Simulation summary

Formula	Symmetry	System	Functional	Remark	ΔE_sub [eV]
Au5Sn	R32	Cu substituting for Au (next to 10 Au and 2 Sn), 1 in 20	HSE06 hybrid DFT	-	-0.06
AlGaIn₄Sb₆	C2, No. 5	silicon-on-indium substitution (site 2 of 4), on 1 of 12 sublattice sites	TM	doubtful: it includes the strain energy of another functional's geometry	0.74
PtBa₃As₄	C2/m, No. 12	cobalt-on-platinum substitution, on 1 of 5 sublattice sites	DFT (PBEsol)	doubtful	1.03
GaBaP₂O₈	C2/m, No. 12	selenium-on-phosphorus substitution, on 1 of 8 sublattice sites	PET-MAD-S 1.6 (machine-learned potential)	-	4.67
ZrHfCN	P4mm, No. 99	tin-on-zirconium substitution (next to 2 C and 4 N), on 1 of 12 sublattice sites	r2SCAN+SOC	doubtful: it includes the strain energy of another functional's geometry	6.18
Cu₃CsS₂	P3̄m1, No. 164	chlorine-on-sulfur substitution, on 1 of 12 sublattice sites	AM05	doubtful: it includes the strain energy of another functional's geometry	1.51
WCa₂O₅	C2, No. 5	silver-on-calcium substitution, on 1 of 8 sublattice sites	HSE06 hybrid DFT	-	7.45
NaCl-type tin selenide	-	manganese-on-tin substitution, on 1 of 16 sublattice sites	PET-OMat-S (machine-learned potential)	-	0.42
A15 Mo₃Ge	-	niobium-on-germanium substitution, on 1 of 8 sublattice sites	r2SCAN meta-GGA	-	1.25
Pb₃MgS₄	C2/m, No. 12	antimony-on-magnesium substitution, on 1 of 6 sublattice sites	rev-vdW-DF2	doubtful: it includes the strain energy of another functional's geometry	2.83
AlRu₂Nb	Fm3̄m, No. 225	iron-on-ruthenium substitution, on 1 of 16 sublattice sites	DFT (PBEsol)	-	0.60
Li2ZnSnSe4	Pc	S substituting for Se (site 2 of 4), 1 in 16	r2SCAN meta-GGA	-	-0.22
β-gallium(III) selenide	Cc, No. 9	scandium-on-gallium substitution (site 2 of 2), on 1 of 20 sublattice sites	r2SCAN+D3(BJ)	-	-2.03
HfZrCS	P-3m1	Te substituting for S, 1 in 8	SG4	doubtful: it includes the strain energy of another functional's geometry	2.71
Ga₈Ag₃Y₃	C2/m, No. 12	lutetium-on-yttrium substitution (17-fold site), on 1 of 6 sublattice sites	r2SCAN+SOC	doubtful: it includes the strain energy of another functional's geometry	0.38
Ga₆PdPtBa₂	R3̄m, No. 166	mercury-on-gallium substitution, on 1 of 18 sublattice sites	MACE-MPA-0 (machine-learned potential)	-	0.32